First-principles data

## LuLaTe6, isolated sheet, biaxial in-plane strain ε = -1.2%
GGA-PBEsol results
mean distance to the nearest neighbour: 3.079 Å
height between the outermost atoms: 9.245 Å
shortest distance from Te to its first shell of neighbours: 3.009 Å
longest distance from Te to its first shell of neighbours: 3.358 Å

## SnO, isolated sheet, +1.2% uniaxial strain along the shortest lattice vector
GGA-PBE results
mean distance to the nearest neighbour: 2.242 Å
height between the outermost atoms: 2.354 Å
shortest distance from O to its first shell of neighbours: 2.242 Å
longest distance from O to its first shell of neighbours: 2.257 Å
transverse strain in the plane: -1.232 %

## VP2O7 (P2_1), +2.4% (100) biaxial strain, out-of-plane dimension fixed
GGA-PBE results
mean distance to the nearest neighbour: 1.574 Å
shortest distance from P to its first shell of neighbours: 1.515 Å
longest distance from P to its first shell of neighbours: 1.628 Å

## MoCoNiCu (I-4m2), +2.25% shear deformation between [110] and [001]
GGA-PBE results
mean distance to the nearest neighbour: 2.537 Å
shortest distance from Cu to its first shell of neighbours: 2.538 Å
longest distance from Cu to its first shell of neighbours: 2.628 Å

## PbSn2C3 (P3m1), under uniaxial strain of -3% in the [0001] direction, other dimensions fixed
GGA-PBEsol results
mean distance to the nearest neighbour: 2.158 Å
shortest distance from Pb to its first shell of neighbours: 2.216 Å
longest distance from Pb to its first shell of neighbours: 2.241 Å

## SiP (C2/m), lattice fixed to that of GeP
rVV10 results
mean distance to the nearest neighbour: 2.336 Å
mean distance from the Si site to its 4 nearest neighbours: 2.359 Å

## BiCuCoSn (P3m1)
GGA-PBEsol results
remark: doubtful
mean distance to the nearest neighbour: 2.554 Å

## HfGeSi2O8 (I-4m2), +1.6% (001) biaxial strain, out-of-plane dimension fixed
GGA-PBE results
mean distance to the nearest neighbour: 1.725 Å
shortest distance from O to its first shell of neighbours: 1.641 Å
longest distance from O to its first shell of neighbours: 1.661 Å

## K5NaS3 (P-62m), lattice fixed to that of K5NaSe3
GGA-PBE results
mean distance to the nearest neighbour: 3.052 Å
mean distance from the S site to its first shell of neighbours: 2.689 Å

## Ba2Pd7Hg3O14 (C2/m), under uniaxial strain of +2.4% in the [001] direction, other dimensions fixed
GGA-PBE results
mean distance to the nearest neighbour: 2.106 Å
shortest distance from Hg to its first shell of neighbours: 2.067 Å
longest distance from Hg to its first shell of neighbours: 2.446 Å

## ScGa3O6 (P-3m1), lattice fixed to that of ScIn3O6
GGA-PBE results
mean distance to the nearest neighbour: 2.124 Å
mean distance from the Ga site to its first shell of neighbours: 2.153 Å

## Sc2InN3 (P-3m1), +2% (10-10) biaxial strain, out-of-plane dimension fixed
r²SCAN results
mean distance to the nearest neighbour: 2.279 Å
shortest distance from N to its first shell of neighbours: 2.261 Å
longest distance from N to its first shell of neighbours: 2.355 Å